Compound & Symmetry & Method & Result \\
\hline
Li$_{2}$MnGeSe$_{4}$ & Pmn2$_{1}$ & r²SCAN & 3d-projected electron count per Mn site in the occupied bands 5.3; occupied Mn 3d band center relative to the valence band maximum -2.44 eV; 4s-projected electron count per Ge site in the occupied bands 1.3; occupied Ge 4s band center relative to the valence band maximum -9.31 eV; 4p-projected electron count per Ge site in the occupied bands 2.2; 4p-projected electron count per Se site in the occupied bands 4.8 \\
Ta4Nb3Rh & P4/mmm & r²SCAN & 5d-projected electron count per Ta site in the occupied bands 3.9; Ta 5d-band center vs. E$_{F}$ (occupied states) -2.00 eV; 4d-projected electron count per Nb site in the occupied bands 4.3; Nb 4d-band center vs. E$_{F}$ (occupied states) -1.81 eV; 4d-projected electron count per Rh site in the occupied bands 8.2; Rh 4d-band center vs. E$_{F}$ (occupied states) -3.43 eV \\
RhIr3Ga4 & P4/mmm & r²SCAN & 4p-projected electron count per Ga site in the occupied bands 2.1; Ga 4p-band center vs. E$_{F}$ (occupied states) -5.53 eV \\
V2IrPd3 & Pmm2 & r²SCAN & 3d-projected electron count per V site in the occupied bands 3.8; V 3d-band center vs. E$_{F}$ (occupied states) -1.90 eV; 5d-projected electron count per Ir site in the occupied bands 8.0; Ir 5d-band center vs. E$_{F}$ (occupied states) -3.09 eV; 4d-projected electron count per Pd site in the occupied bands 9.2; Pd 4d-band center vs. E$_{F}$ (occupied states) -3.38 eV \\
ScHf2Ni9 & R-3m & r²SCAN & 3d-projected electron count per Sc site in the occupied bands 1.8; Sc 3d-band center vs. E$_{F}$ (occupied states) -2.33 eV; 5d-projected electron count per Hf site in the occupied bands 3.2; Hf 5d-band center vs. E$_{F}$ (occupied states) -2.96 eV; 3d-projected electron count per Ni site in the occupied bands 8.8; Ni 3d-band center vs. E$_{F}$ (occupied states) -2.13 eV \\
NbWPt$_{14}$ & P4/mmm & r²SCAN & 4d-projected electron count per Nb site in the occupied bands 4.0; Nb 4d-band center vs. E$_{F}$ (occupied states) -3.99 eV; 5d-projected electron count per W site in the occupied bands 4.7; W 5d-band center vs. E$_{F}$ (occupied states) -4.02 eV; 5d-projected electron count per Pt site in the occupied bands 8.9; Pt 5d-band center vs. E$_{F}$ (occupied states) -3.60 eV \\
InSi$_{23}$ & Pm$\bar{3}$n & r²SCAN & 5s-projected electron count per In site in the occupied bands 1.6; In 5s-band center vs. E$_{F}$ (occupied states) -4.09 eV; 5p-projected electron count per In site in the occupied bands 1.2; In 5p-band center vs. E$_{F}$ (occupied states) -6.18 eV; 3p-projected electron count per Si site in the occupied bands 2.8; Si 3p-band center vs. E$_{F}$ (occupied states) -4.12 eV \\
Ba$_{8}$Bi$_{4}$O$_{3}$ & I4/mmm & r2SCAN+rVV10 & 5p-projected electron count per Ba site in the occupied bands 5.9; Ba 5p-band center vs. E$_{F}$ (occupied states) -12.66 eV; 6s-projected electron count per Bi site in the occupied bands 1.8; Bi 6s-band center vs. E$_{F}$ (occupied states) -9.26 eV; 6p-projected electron count per Bi site in the occupied bands 4.6; Bi 6p-band center vs. E$_{F}$ (occupied states) -0.57 eV \\
GdAu2(SO4)4 & C2/m & r²SCAN & 5d-projected electron count per Gd site in the occupied bands 1.1; occupied Gd 5d band center relative to the valence band maximum -6.47 eV; 4f-projected electron count per Gd site in the occupied bands 7.0; occupied Gd 4f band center relative to the valence band maximum -4.77 eV; 5d-projected electron count per Au site in the occupied bands 9.1; occupied Au 5d band center relative to the valence band maximum -4.11 eV \\
Rh$_{3}$InGa$_{2}$ & P4/mmm & r²SCAN & 4s-projected electron count per Ga site in the occupied bands 1.0; Ga 4s-band center vs. E$_{F}$ (occupied states) -7.95 eV; 4p-projected electron count per Ga site in the occupied bands 2.0; Ga 4p-band center vs. E$_{F}$ (occupied states) -4.55 eV \\
Ce$_{2}$Rh$_{6}$H & Fm$\bar{3}$m & r²SCAN & 5d-projected electron count per Ce site in the occupied bands 2.6; Ce 5d-band center vs. E$_{F}$ (occupied states) -3.07 eV; 4f-projected electron count per Ce site in the occupied bands 1.0; Ce 4f-band center vs. E$_{F}$ (occupied states) -1.70 eV; 4d-projected electron count per Rh site in the occupied bands 8.2; Rh 4d-band center vs. E$_{F}$ (occupied states) -2.54 eV \\
Cs$_{2}$La$_{2}$HfSe$_{6}$ & C2/m & r2SCAN+rVV10 & 5p-projected electron count per Cs site in the occupied bands 6.0; occupied Cs 5p band center relative to the valence band maximum -8.01 eV; 5d-projected electron count per La site in the occupied bands 1.7; 4f-projected electron count per La site in the occupied bands 0.2; occupied La 4f band center relative to the valence band maximum -0.76 eV; 5d-projected electron count per Hf site in the occupied bands 2.5 \\
C$_{6}$H$_{6}$BiCl$_{4}$N$_{3}$ & P$\bar{1}$ & r2SCAN+rVV10 & 6s-projected electron count per Bi site in the occupied bands 2.0; occupied Bi 6s band center relative to the valence band maximum -8.70 eV; 6p-projected electron count per Bi site in the occupied bands 1.5; occupied Bi 6p band center relative to the valence band maximum -2.97 eV; 2p-projected electron count per C site in the occupied bands 2.8; occupied C 2p band center relative to the valence band maximum -4.51 eV \\
Mo$_{2}$IrPt & Pmmm & r²SCAN & 4d-projected electron count per Mo site in the occupied bands 5.2; Mo 4d-band center vs. E$_{F}$ (occupied states) -3.13 eV; 5d-projected electron count per Ir site in the occupied bands 7.8; Ir 5d-band center vs. E$_{F}$ (occupied states) -3.80 eV; 5d-projected electron count per Pt site in the occupied bands 8.8; Pt 5d-band center vs. E$_{F}$ (occupied states) -4.46 eV \\
Li4MgPt2Al & P-4m2 & r²SCAN & 5d-projected electron count per Pt site in the occupied bands 9.4; Pt 5d-band center vs. E$_{F}$ (occupied states) -3.33 eV; 3p-projected electron count per Al site in the occupied bands 2.6; Al 3p-band center vs. E$_{F}$ (occupied states) -3.04 eV \\
Ca$_{2}$NiPd$_{4}$Ge$_{3}$ & P$\bar{4}$m2 & r²SCAN & 3d-projected electron count per Ni site in the occupied bands 9.0; Ni 3d-band center vs. E$_{F}$ (occupied states) -1.20 eV; 4d-projected electron count per Pd site in the occupied bands 9.3; Pd 4d-band center vs. E$_{F}$ (occupied states) -3.70 eV; 4s-projected electron count per Ge site in the occupied bands 1.5; Ge 4s-band center vs. E$_{F}$ (occupied states) -9.00 eV \\
K2MoO2(P2O7) & C2/c & r²SCAN & 2p-projected electron count per O site in the occupied bands 4.9; occupied O 2p band center relative to the valence band maximum -2.43 eV \\
Ba3AgNb2O9 & C2/m & r²SCAN & 4d-projected electron count per Ag site in the occupied bands 9.4; occupied Ag 4d band center relative to the valence band maximum -3.29 eV; 5p-projected electron count per Ba site in the occupied bands 5.9; occupied Ba 5p band center relative to the valence band maximum -11.33 eV; 4d-projected electron count per Nb site in the occupied bands 2.6; occupied Nb 4d band center relative to the valence band maximum -4.06 eV \\
Ca$_{6}$Sn$_{2}$NCl & Fm$\bar{3}$m & r2SCAN+rVV10 & 5s-projected electron count per Sn site in the occupied bands 1.7; occupied Sn 5s band center relative to the valence band maximum -6.81 eV; 5p-projected electron count per Sn site in the occupied bands 4.5; occupied Sn 5p band center relative to the valence band maximum -1.49 eV; 2p-projected electron count per N site in the occupied bands 4.9; occupied N 2p band center relative to the valence band maximum -3.27 eV \\
Ag$_{2}$BiAlS$_{4}$ & Pmn2$_{1}$ & r²SCAN & 3p-projected electron count per S site in the occupied bands 4.8; occupied S 3p band center relative to the valence band maximum -2.82 eV \\
SrMnO$_{2}$Cl & Cmcm & r2SCAN+U & 3d-projected electron count per Mn site in the occupied bands 5.0; occupied Mn 3d band center relative to the valence band maximum -2.68 eV; 2p-projected electron count per O site in the occupied bands 5.1; occupied O 2p band center relative to the valence band maximum -1.98 eV; 3p-projected electron count per Cl site in the occupied bands 5.8; occupied Cl 3p band center relative to the valence band maximum -1.82 eV \\
K$_{4}$BeBi$_{2}$ & R$\bar{3}$m & r2SCAN+rVV10 & 3p-projected electron count per K site in the occupied bands 6.0; occupied K 3p band center relative to the valence band maximum -14.66 eV; 6s-projected electron count per Bi site in the occupied bands 1.7; occupied Bi 6s band center relative to the valence band maximum -9.62 eV; 6p-projected electron count per Bi site in the occupied bands 4.3; occupied Bi 6p band center relative to the valence band maximum -0.86 eV \\
Eu$_{5}$Sn$_{3}$S$_{12}$ & Pmc2$_{1}$ & r²SCAN & 5d-projected electron count per Eu site in the occupied bands 1.5; 4f-projected electron count per Eu site in the occupied bands 6.6; Eu 4f-band center vs. E$_{F}$ (occupied states) -0.51 eV; 5s-projected electron count per Sn site in the occupied bands 1.2; Sn 5s-band center vs. E$_{F}$ (occupied states) -8.35 eV; 5p-projected electron count per Sn site in the occupied bands 1.9 \\
Fr$_{2}$AgBiI$_{6}$ & Fm$\bar{3}$m & r2SCAN+rVV10 & 4d-projected electron count per Ag site in the occupied bands 9.9; occupied Ag 4d band center relative to the valence band maximum -3.39 eV; 6s-projected electron count per Bi site in the occupied bands 2.0; occupied Bi 6s band center relative to the valence band maximum -10.66 eV; 6p-projected electron count per Bi site in the occupied bands 2.3; 5p-projected electron count per I site in the occupied bands 5.5 \\